Crystal; Space group; Case; Theory; Result
W4Ru; I4/mmm; on the lattice of W4Ag; DFT (LDA); density of states within about 0.2 eV of the Fermi energy 1.169 states/eV per atom
rhombohedral SnCaLa2O6; R-3, no. 148; -; DFT-PBEsol; bulk elastic modulus 104 GPa